compound & symmetry & case & theory & remark & result \\
\hline
gas-phase dissociative electron attachment e⁻ + AsMe2(NEt2) → AsMe(NEt2) + CH3⁻ & - & - & B2GP-PLYP-D3(BJ)//ωB97X-D3(BJ) & not checked against measurements & thermochemical threshold E$_{th}$(0 K) 2.55 eV \\
m-HfO$_2$ & - & Mg$_{Hf}$-Nb$_{Hf}$ pair, charge 0, spin 1/2, about C1 symmetry, nucleus: Hf with 7 O at 2.03 to 2.23 Å, 2.17 Å from the atom with the most spin & DFT-HSE06 & this charge is never the stable one; the isotropic part lacks core polarization & ¹⁷⁷Hf A-tensor eigenvalue of smallest magnitude -17.9 MHz; ¹⁷⁷Hf principal hyperfine coupling constant (middle by magnitude) -18.5 MHz; ¹⁷⁷Hf HFC principal value A$_{ii}$ (greatest in magnitude) -20.7 MHz \\
RuAl & Pm-3m & F-O pair (F off-centre on a vacant Ru site and interstitial O), CsCl type structure, 108-site supercell, 5.41 Å apart, sharing no host neighbours, F beside 2 Al, O beside 2 Al and 1 Ru & RPBE on rescaled r2SCAN geometries & not checked against measurements; may include binding to the vacancy beside F & binding energy of the complex (positive if association is favoured) 0.006 eV \\
gaseous Mo(NH2NH)Br3 & - & - & ωB97M-V//ωB97X-D3(BJ) & - & multiplicity of the most stable spin state 3 \\